Calculated properties

Pt5TlSi [#123], r2SCAN-optimized geometry by r2SCAN with spin–orbit coupling => areal ballistic conductance for transport normal to the (001) plane 0.361 ×10¹⁵ S/m², areal ballistic conductance for transport normal to the (100) plane 0.525 ×10¹⁵ S/m², areal ballistic conductance for transport normal to the (110) plane 0.519 ×10¹⁵ S/m², areal ballistic conductance for transport normal to the (101) plane 0.493 ×10¹⁵ S/m², areal ballistic conductance for transport normal to the (111) plane 0.507 ×10¹⁵ S/m²
γ-MoNi3, axes labelled so that a is shorter than b by TASK (remark: not checked against measurements) => areal ballistic conductance for transport normal to the (111) plane 0.700 ×10¹⁵ S/m², orientation-averaged ballistic conductance per unit area 0.733 ×10¹⁵ S/m²
Ca3Pb [#221], r2SCAN-optimized geometry by r2SCAN with spin–orbit coupling (remark: its Fermi surface is small, so slight doping could change this greatly; it has a gap, or nearly one, in some functional, so may be no metal; the lattice has imaginary phonons at 295 K in one or more functionals) => areal ballistic conductance for transport normal to the (001) plane 0.0420 ×10¹⁵ S/m², areal ballistic conductance for transport normal to the (110) plane 0.0424 ×10¹⁵ S/m², areal ballistic conductance for transport normal to the (111) plane 0.0436 ×10¹⁵ S/m²
ScNi2Ga [Fm-3m], r2SCAN structure by r2SCAN with spin–orbit coupling => areal ballistic conductance for transport normal to the (001) plane 0.756 ×10¹⁵ S/m², areal ballistic conductance for transport normal to the (110) plane 0.862 ×10¹⁵ S/m², areal ballistic conductance for transport normal to the (111) plane 0.930 ×10¹⁵ S/m²
LaIr2 [#227], r2SCAN-optimized geometry by r2SCAN with spin–orbit coupling => areal ballistic conductance for transport normal to the (001) plane 0.274 ×10¹⁵ S/m², areal ballistic conductance for transport normal to the (110) plane 0.259 ×10¹⁵ S/m², areal ballistic conductance for transport normal to the (111) plane 0.259 ×10¹⁵ S/m²
LaAg2Si2 [#139], r2SCAN-optimized geometry by r2SCAN => areal ballistic conductance for transport normal to the (001) plane 0.361 ×10¹⁵ S/m², areal ballistic conductance for transport normal to the (100) plane 0.355 ×10¹⁵ S/m², areal ballistic conductance for transport normal to the (110) plane 0.344 ×10¹⁵ S/m², areal ballistic conductance for transport normal to the (101) plane 0.363 ×10¹⁵ S/m², areal ballistic conductance for transport normal to the (111) plane 0.354 ×10¹⁵ S/m²
Ca5Cu2Cd [I4/mcm], r2SCAN structure by LAK => areal ballistic conductance for transport normal to the (001) plane 0.334 ×10¹⁵ S/m², areal ballistic conductance for transport normal to the (100) plane 0.390 ×10¹⁵ S/m², areal ballistic conductance for transport normal to the (110) plane 0.390 ×10¹⁵ S/m², areal ballistic conductance for transport normal to the (101) plane 0.376 ×10¹⁵ S/m², areal ballistic conductance for transport normal to the (111) plane 0.387 ×10¹⁵ S/m²
KAu4Sn6 [#70], relaxed using the r2SCAN functional, a the shortest axis and c the longest by r2SCAN with spin–orbit coupling => areal ballistic conductance for transport normal to the (001) plane 0.149 ×10¹⁵ S/m², areal ballistic conductance for transport normal to the (100) plane 0.298 ×10¹⁵ S/m², areal ballistic conductance for transport normal to the (010) plane 0.299 ×10¹⁵ S/m², areal ballistic conductance for transport normal to the (110) plane 0.304 ×10¹⁵ S/m², areal ballistic conductance for transport normal to the (101) plane 0.287 ×10¹⁵ S/m², areal ballistic conductance for transport normal to the (011) plane 0.287 ×10¹⁵ S/m²
BaCu8As4 [#87], r2SCAN-optimized geometry by HSE06 => areal ballistic conductance for transport normal to the (001) plane 0.464 ×10¹⁵ S/m², areal ballistic conductance for transport normal to the (100) plane 0.220 ×10¹⁵ S/m², areal ballistic conductance for transport normal to the (110) plane 0.226 ×10¹⁵ S/m², areal ballistic conductance for transport normal to the (101) plane 0.447 ×10¹⁵ S/m², areal ballistic conductance for transport normal to the (111) plane 0.432 ×10¹⁵ S/m²
Li2Ga [#63], after r2SCAN structural relaxation, unit cell with c < a < b by HSE06 => areal ballistic conductance for transport normal to the (001) plane 0.555 ×10¹⁵ S/m², areal ballistic conductance for transport normal to the (100) plane 0.453 ×10¹⁵ S/m², areal ballistic conductance for transport normal to the (010) plane 0.347 ×10¹⁵ S/m², areal ballistic conductance for transport normal to the (110) plane 0.446 ×10¹⁵ S/m², areal ballistic conductance for transport normal to the (101) plane 0.493 ×10¹⁵ S/m², areal ballistic conductance for transport normal to the (011) plane 0.562 ×10¹⁵ S/m²
NaTl-type LiZn, r2SCAN-optimized geometry by PBEsol => areal ballistic conductance for transport normal to the (001) plane 0.892 ×10¹⁵ S/m², areal ballistic conductance for transport normal to the (110) plane 0.866 ×10¹⁵ S/m², areal ballistic conductance for transport normal to the (111) plane 0.893 ×10¹⁵ S/m²
ScRhGe [#189], r2SCAN-optimized geometry by r2SCAN with spin–orbit coupling => areal ballistic conductance for transport normal to the (0001) plane 0.759 ×10¹⁵ S/m², areal ballistic conductance for transport normal to the (10-10) plane 0.150 ×10¹⁵ S/m², areal ballistic conductance for transport normal to the (11-20) plane 0.150 ×10¹⁵ S/m², areal ballistic conductance for transport normal to the (10-11) plane 0.640 ×10¹⁵ S/m²